Cu diffusion along the Σ7 (0001) twist grain boundary in hcp Ru / RPBE (remark: the same calculation in r2SCAN missed its lab check) / activation energy including any defect formation (along [3-1-20]): 3.20 eV / activation energy including any defect formation (along [-15-40]): 3.20 eV / activation energy in the easiest direction minus the bulk's: -1.23 eV / activation energy in the easiest direction minus the bulk's, plus the segregation energy: -1.78 eV
Ge diffusion along the Σ11 [1-10] symmetric tilt boundary with a (113) boundary plane in fcc Rh / RPBE (remark: the same calculation in r2SCAN missed its lab check) / activation energy including any defect formation (along [1-10]): 2.21 eV / activation energy including any defect formation (along [33-2]): 2.69 eV / activation energy in the easiest direction minus the bulk's: -0.65 eV / activation energy in the easiest direction minus the bulk's, plus the segregation energy: -0.93 eV